Computed values

the reaction Ti(NH)Br2* + H* → Ti(NH)Br* + HBr* on N/Ti-terminated TiN(100) by harmonic transition-state theory on RPBE//rev-vdW-DF2 (remark: freeing the products takes more than this barrier; only an estimate, as no saddle converged; a reactant or product has no intact minimum) -> log10 of the forward rate constant in site⁻¹ s⁻¹ at 200 °C and unit coverages -10.8, log10 of the forward rate constant in site⁻¹ s⁻¹ at 300 °C and unit coverages -6.6, log10 of the forward rate constant in site⁻¹ s⁻¹ at 400 °C and unit coverages -3.6
the reaction cyclo[CCCCHCHCH]* → CCHCHCHCC* on Al-terminated RuAl(100) by harmonic transition-state theory on rev-vdW-DF2 (remark: this method missed its lab check on barriers; only an estimate, as no saddle converged) -> base-10 logarithm of the forward reaction rate constant in s⁻¹ at 200 °C -9.0, base-10 logarithm of the forward reaction rate constant in s⁻¹ at 300 °C -5.2, base-10 logarithm of the forward reaction rate constant in s⁻¹ at 400 °C -2.4, log10(k_−1/s⁻¹), reverse step, T = 300 °C 6.1
the reaction SiCl2CH2CHCH2* → CH2CHCH2* + SiCl2* on Si-terminated MnP-type RhSi(011) (axes b < a < c) by harmonic transition-state theory on r2SCAN+rVV10//rev-vdW-DF2 (remark: the same calculation in rev-vdW-DF2 missed its lab check on barriers) -> base-10 logarithm of the forward reaction rate constant in s⁻¹ at 200 °C 8.9, base-10 logarithm of the forward reaction rate constant in s⁻¹ at 300 °C 9.9, base-10 logarithm of the forward reaction rate constant in s⁻¹ at 400 °C 10.5, log10(k$_{rev}$/s⁻¹) at 300 °C, per site at unit coverages 7.6
transfer of an N,N'-diisopropylacetamidinato ligand from Al(iPr-amd)(CH$_3$)* to the Al/Co-terminated CoAl(110) surface, leaving Al(CH$_3$)*, iPr-amd: N,N'-diisopropylacetamidinate by harmonic transition-state theory on optB88-vdW//rev-vdW-DF2 (remark: the same calculation in rev-vdW-DF2 missed its lab check on barriers) -> base-10 logarithm of the forward reaction rate constant in s⁻¹ at 200 °C 4.7, base-10 logarithm of the forward reaction rate constant in s⁻¹ at 300 °C 5.8, base-10 logarithm of the forward reaction rate constant in s⁻¹ at 400 °C 6.5, log10(k$_{rev}$/s⁻¹) at 300 °C, per site at unit coverages 6.8